Calculated properties

Within r²SCAN, Ir3 Mg2 Ta1 (space group P-3m1, no. 164) is found to have a calculated least direct gap of 0.16 eV.

Within HSE06, Ba17 Cd1 Cr12 S36 (space group P1, no. 1) is found to have a formation energy of -1.67 eV/atom.